Within HSE06-D3(BJ)//r²SCAN+rVV10, the etch step (*Ge)GeBr3 + HCl(g) → *GeH + GeBr3Cl(g) (HCl breaking the last Ge-Ge back bond; once the site has reacted with 2 Br2) on Ge(100)-2×1 with the dangling bond of every dimer atom saturated by one Br (1.28 nm² slab model) (remark: includes the strain of a crowded layer; its k-points omit Γ, so the gap may be too wide; other bonds change too; the saddle covers only a later part of the step) is found to have a calculated energy gap E_g of the thin slab with its surface states at the transition state of 1.36 eV.
the protonolysis reaction NbF₅(g) + CH₃CH₂OH(g) → Nb(CH₃CH₂O)F₄(g) + HF(g) was studied in ωB97M-V//ωB97X-D3(BJ) (remark: this method missed its lab check on transition metals' reaction enthalpies), where its enthalpy change from reactants to products at 298 K equals 0.6 kJ/mol, its Gibbs free energy of reaction at 100 °C and 1 bar equals 4.3 kJ/mol, its Gibbs free energy of reaction at 200 °C and 1 bar equals 6.0 kJ/mol, its Gibbs free energy of reaction at 300 °C and 1 bar equals 7.7 kJ/mol and its Gibbs free energy of reaction at 400 °C and 1 bar equals 9.4 kJ/mol.